MgNiPdAl in I4/mmm / LAK (remark: doubtful: it includes the strain energy of another functional's geometry) / mixing energy relative to MgNi₂Al and MgPd₂Al in the P4/mmm structure: 30.83 meV/atom